Simulation summary

- the gas-phase reaction ZnI → Zn + I: r²SCAN-D4//PBE0-D3(BJ) bond dissociation enthalpy, ΔH_298 124.1 kJ/mol
- gas-phase reaction In(tfac)3 → In(tfac)2 + tfac, tfac: trifluoroacetylacetonato: ωB97M(2)//PBE0-D3(BJ) (remark: not checked against measurements) bond dissociation enthalpy, ΔH_298 383.5 kJ/mol
- gas-phase reaction Bi(SiH3)3 → Bi(SiH3)2 + SiH3: CCSD(T)//PBE0-D3(BJ) (remark: not checked against measurements) bond dissociation enthalpy, ΔH_298 221.9 kJ/mol
- gas-phase reaction BMe(OH)2 → BMe(OH) + OH: ωB97M-V//PBE0-D3(BJ) (remark: not checked against measurements) bond dissociation enthalpy, ΔH_298 619.6 kJ/mol, Gibbs free energy of reaction at 298 K and 1 bar 571 kJ/mol, Gibbs free energy of reaction at 500 K and 1 bar 538 kJ/mol, Gibbs free energy of reaction at 700 K and 1 bar 505 kJ/mol
- the gas-phase reaction Hf(NHMe)4 → Hf(NHMe)3 + NHMe: ωB97M-V//PBE0-D3(BJ) (remark: not checked against measurements) bond dissociation enthalpy, ΔH_298 411.2 kJ/mol, Gibbs free energy of reaction at 298 K and 1 bar 359 kJ/mol, Gibbs free energy of reaction at 500 K and 1 bar 322 kJ/mol, Gibbs free energy of reaction at 700 K and 1 bar 286 kJ/mol
- gas-phase reaction AlCl3(AsH3) → AlCl3 + AsH3: ωB97M(2)//PBE0-D3(BJ) (remark: this method missed its lab check) bond dissociation enthalpy, ΔH_298 61.0 kJ/mol
- the gas-phase reaction Mo(SiH3)F5 → MoF5 + SiH3: ωB97M-V//PBE0-D3(BJ) (remark: not checked against measurements) bond dissociation enthalpy, ΔH_298 97.2 kJ/mol, Gibbs free energy of reaction at 298 K and 1 bar 46 kJ/mol, Gibbs free energy of reaction at 500 K and 1 bar 11 kJ/mol, Gibbs free energy of reaction at 700 K and 1 bar -22 kJ/mol
- gas-phase reaction PPh3 → PPh2 + Ph: r²SCAN-D4//PBE0-D3(BJ) (remark: not checked against measurements) bond dissociation enthalpy, ΔH_298 305.0 kJ/mol
- the gas-phase reaction Nb(OEt)5 → Nb(OEt)4 + OEt: r²SCAN-D4//PBE0-D3(BJ) (remark: not checked against measurements) bond dissociation enthalpy, ΔH_298 371.7 kJ/mol
- gas-phase reaction ReCp(vtms)(CO)2 → ReCp(CO)2 + SiMe3(vinyl), vtms: vinyltrimethylsilane: r²SCAN-D4//PBE0-D3(BJ) (remark: not checked against measurements) bond dissociation enthalpy, ΔH_298 223.7 kJ/mol
- gas-phase reaction ZrCpMe3 → ZrCpMe2 + Me: r²SCAN-D4//PBE0-D3(BJ) (remark: not checked against measurements) bond dissociation enthalpy, ΔH_298 282.9 kJ/mol
- gas-phase reaction AlH2(OSiMe3) → AlH2 + OSiMe3: ωB97M-V//PBE0-D3(BJ) (remark: not checked against measurements) bond dissociation enthalpy, ΔH_298 566.9 kJ/mol, Gibbs free energy of reaction at 298 K and 1 bar 523 kJ/mol, Gibbs free energy of reaction at 500 K and 1 bar 491 kJ/mol, Gibbs free energy of reaction at 700 K and 1 bar 459 kJ/mol
- gas-phase reaction Si(NMe2)3(OMe) → Si(NMe2)3 + OMe: PBE0-D3(BJ) (remark: not checked against measurements) bond dissociation enthalpy, ΔH_298 473.2 kJ/mol, reaction entropy change at 298 K, 1 bar 190 J/(mol K)
- the gas-phase reaction AlEt3(NCMe) → AlEt3 + MeCN, NCMe: acetonitrile: PBE0-D3(BJ) (remark: this method missed its lab check) bond dissociation enthalpy, ΔH_298 76.2 kJ/mol, reaction entropy change at 298 K, 1 bar 142 J/(mol K)
- gas-phase reaction SnMe3(OH) → SnMe2(OH) + Me: r²SCAN-D4//PBE0-D3(BJ) bond dissociation enthalpy, ΔH_298 258.2 kJ/mol
- the gas-phase reaction SiH2(NMe2)2 → SiH2(NMe2) + NMe2: PBE0-D3(BJ) (remark: not checked against measurements) bond dissociation enthalpy, ΔH_298 366.0 kJ/mol, reaction entropy change at 298 K, 1 bar 195 J/(mol K)
- gas-phase reaction Si(iBu)Cl3 → SiCl3 + iBu: PBE0-D3(BJ) bond dissociation enthalpy, ΔH_298 364.1 kJ/mol, reaction entropy change at 298 K, 1 bar 194 J/(mol K)
- gas-phase reaction ZrF2Cl2 → ZrFCl2 + F: r²SCAN-D4//PBE0-D3(BJ) (remark: not checked against measurements) bond dissociation enthalpy, ΔH_298 639.3 kJ/mol
- gas-phase reaction CoCp(CO)(N2) → CoCp(N2) + CO: PBE0-D3(BJ) (remark: this method missed its lab check; a ground state's spin is unsure) bond dissociation enthalpy, ΔH_298 117.0 kJ/mol, reaction entropy change at 298 K, 1 bar 170 J/(mol K)
- gas-phase reaction TeH(vinyl) → TeH + vinyl: ωB97M(2)//PBE0-D3(BJ) (remark: not checked against measurements; spin-orbit coupling is treated only roughly) bond dissociation enthalpy, ΔH_298 260.6 kJ/mol
- gas-phase reaction Mn(CF3)(CO)5 → Mn(CF3)(CO)4 + CO: CCSD(T)//PBE0-D3(BJ) bond dissociation enthalpy, ΔH_298 150.9 kJ/mol